When thermal ALD of rhodium films on Rh(111) from Rh(CH2CHCH2)(CO)2, with CH3CH(CH3)OH as the second reactant (doses: 10 Pa for 2 s then 100 Pa for 10 s, with 5 s purges) is calculated with a mean-field microkinetic model on RPBE//rev-vdW-DF2 (worse than guessing on published processes) (remark: this model missed its lab check; the model has no sink for the precursor's carbon, so any that stays limits growth; unlimited, CVD-like growth from an endless supply of gas, with solid C favoured), the net areal density of Rh atoms added per cycle at 200 °C is 0.59 atoms/nm², the net areal density of Rh atoms added per cycle at 300 °C is 64 atoms/nm² and the net areal density of Rh atoms added per cycle at 400 °C is 360 atoms/nm².